Crystal	Symmetry	Case	Functional	Remark	Result
Li5Sn2	R-3m	at the r2SCAN equilibrium geometry	DFT (PBEsol)	-	resistivity–mean free path product for transport along a, constant-λ approximation 23.7 ×10⁻¹⁶ Ω m²; resistivity–mean free path product for transport along c, constant-λ approximation 24.2 ×10⁻¹⁶ Ω m²; ρ0λ from the directionally averaged conductivity in the constant-mean-free-path approximation 23.9 ×10⁻¹⁶ Ω m²
Ca2Pd3Ge	R-3m	-	RPBE	not checked against measurements	resistivity–mean free path product for transport along a, constant-λ approximation 27.7 ×10⁻¹⁶ Ω m²; resistivity–mean free path product for transport along c, constant-λ approximation 13.8 ×10⁻¹⁶ Ω m²; direction-averaged ρ₀λ product (constant mean free path approximation) 20.8 ×10⁻¹⁶ Ω m²
Ba3Pb5	Cmcm	r2SCAN-relaxed structure, b < a < c	r2SCAN+SOC	-	resistivity–mean free path product for transport along a, constant-λ approximation 61.6 ×10⁻¹⁶ Ω m²; ρ₀λ product along b (constant mean free path approximation) 44.1 ×10⁻¹⁶ Ω m²; resistivity–mean free path product for transport along c, constant-λ approximation 57.0 ×10⁻¹⁶ Ω m²; ρ0λ from the directionally averaged conductivity in the constant-mean-free-path approximation 53.2 ×10⁻¹⁶ Ω m²
ZrPdSb	Pnma	r2SCAN-relaxed structure, b < a < c	HSE06 hybrid DFT	-	resistivity–mean free path product for transport along a, constant-λ approximation 21.7 ×10⁻¹⁶ Ω m²; ρ₀λ product along b (constant mean free path approximation) 37.2 ×10⁻¹⁶ Ω m²; resistivity–mean free path product for transport along c, constant-λ approximation 30.1 ×10⁻¹⁶ Ω m²; ρ0λ from the directionally averaged conductivity in the constant-mean-free-path approximation 28.3 ×10⁻¹⁶ Ω m²